Formula & Case & Method & Remark & Adsorption energy (negative if bound) [eV] \\
\hline
EtSH adsorbed on fluorinated hexagonal La2O3(0001), with 15.0 F per nm² & molecularly adsorbed at 0.83 per nm² & ωB97M-V//r²SCAN+rVV10 & not checked against measurements; one of several forms of this termination; the surface is metastable, as it has a lower form & -0.71 \\
adsorbed Si$_{2}$Cl$_{6}$ on Si-terminated CoSi$_{2}$(111) carrying 5.4 pre-adsorbed Co per nm² & supercell area of 1.12 nm² & r²SCAN+rVV10//rev-vdW-DF2 & the same calculation in rev-vdW-DF2 missed its lab check on clean surfaces; may include the slab's own magnetism & -1.10 \\